Task: estimate the G0W0@ωB97X-D3(BJ)//ωB97X-D3(BJ) result for gaseous Ni(OH)(acac) (name: (acetylacetonato)(hydroxo)nickel) (remark: not checked against measurements).
Answer: binding energy of occupied level 37 counted down from the HOMO, degenerate levels counted once 19.6 eV, binding energy of occupied level 38 counted down from the HOMO, degenerate levels counted once 22.9 eV, binding energy of occupied level 39 counted down from the HOMO, degenerate levels counted once 24.2 eV, binding energy of occupied level 40 counted down from the HOMO, degenerate levels counted once 25.0 eV, binding energy of occupied level 41 counted down from the HOMO, degenerate levels counted once 29.2 eV and binding energy of occupied level 42 counted down from the HOMO, degenerate levels counted once 31.8 eV